r2SCANh gives CaTaNF4 (space group C2/c) a magnetic moment per atom of 0.00 Bohr magnetons per atom.
optB86b-vdW predicts that rhombohedral HfPt<sub>3</sub>K<sub>2</sub>S<sub>6</sub> (space group R-3m) has a magnetic moment per atom of 0.00 Bohr magnetons per atom.
r2SCAN meta-GGA predicts that orthorhombic Al<sub>2</sub>ZnPd<sub>2</sub>Ni (space group Pmc2<sub>1</sub>) has a magnetic moment per atom of 0.00 Bohr magnetons per atom.
r2SCAN meta-GGA predicts that wurtzite LiBr has a magnetic moment per atom of 0.00 Bohr magnetons per atom.
r2SCAN meta-GGA gives orthorhombic Be<sub>2</sub>Ni<sub>4</sub>Y<sub>3</sub>B<sub>6</sub> (space group Pmmm) a magnetic moment per atom of 0.00 Bohr magnetons per atom.
r2SCAN+rVV10 predicts that tetragonal Al<sub>30</sub>CdSiSb<sub>32</sub> (space group P-42m) has a magnetic moment per atom of 0.00 Bohr magnetons per atom.
r2SCAN meta-GGA predicts that orthorhombic Sn<sub>2</sub>ZrO<sub>6</sub> (space group Pbcn) has a magnetic moment per atom of 0.00 Bohr magnetons per atom.
r2SCAN meta-GGA gives Cs6GaO3 (space group Immm) a magnetic moment per atom of 0.00 Bohr magnetons per atom.
r2SCAN+D4 predicts that trigonal ZrMgTe<sub>2</sub>I<sub>2</sub> (space group P-3m1) has a magnetic moment per atom of 0.00 Bohr magnetons per atom.
HSE06 hybrid DFT predicts that Rb4Zn9Sb14 (space group C2/c) has a magnetic moment per atom of 0.00 Bohr magnetons per atom.
r2SCAN meta-GGA gives BiInS2 (space group R-3m) a magnetic moment per atom of 0.00 Bohr magnetons per atom.
r2SCAN+rVV10 gives cubic MnTe (space group F-43m) a magnetic moment per atom of 0.00 Bohr magnetons per atom.
vdW-DF-cx gives orthorhombic Mo<sub>3</sub>N<sub>2</sub> (space group Fddd) a magnetic moment per atom of 0.00 Bohr magnetons per atom.
r2SCAN meta-GGA predicts that hexagonal ReHfC<sub>2</sub> (space group P6<sub>3</sub>/mmc) (remark: the magnetic order is undecided) has a magnetic moment per atom of 0.10 Bohr magnetons per atom.
r2SCAN meta-GGA gives triclinic PaBi<sub>3</sub>Sr<sub>4</sub>O<sub>12</sub> (space group P-1) a magnetic moment per atom of 0.00 Bohr magnetons per atom.
r2SCAN meta-GGA predicts that orthorhombic Ga<sub>3</sub>CaNaP<sub>4</sub> (space group Pmm2) has a magnetic moment per atom of 0.00 Bohr magnetons per atom.